| Formula | Space group | Case | Functional | Ionization potential [eV] |
|---|---|---|---|---|
| MgZnCoF6 | P-31c | (11-20) surface, ending in 3 F over MgZnCo, from the bulk band edges | hybrid DFT (HSE06) | 8.24 |
| (10-12)-oriented Ga2AuCuO4 surface | P-6m2, no. 187 | outermost layer a half-occupied layer of O, subsurface CuO, from the bulk band edges | DFT (r2SCAN) | 5.42 |
| bonshtedtite (Na3FeCO7P) | - | (001)-oriented surface, outermost layer NaO, subsurface C and O, from the bulk band edges | r²SCAN+U | 3.31 |
| (112)-oriented GaNi2Ti2Sb surface | I-42d, no. 122 | outermost layer GaSb, subsurface 2 Ni, from the bulk band edges | hybrid DFT (HSE06) | 5.04 |
| (21-1)-oriented YLuO3 surface | C2, no. 5 | outermost layer 3 O, subsurface 6 O, from the bulk band edges | DFT (r2SCAN) | 6.05 |
| Pb(OH)Cl | Pnma | (100) surface, ending in PbH over O, from the bulk band edges | hybrid DFT (HSE06) | 6.04 |
| (110)-oriented AlAgTeSe surface | Cc, no. 9 | outermost layer Ag, subsurface Te and Ag, from the bulk band edges | hybrid DFT (HSE06) | 5.68 |
| (001)-oriented Gd2GeO5 surface | P21/c, no. 14 | outermost layer O (out of GdO), subsurface Gd, Ge, a half-occupied layer of O, O, O, Gd (out of GdO), GdO, O, O, Gd, Ge, 4 O, Ge, Gd, O, O, GdO and GdO, from the bulk band edges | DFT (r2SCAN) | 7.59 |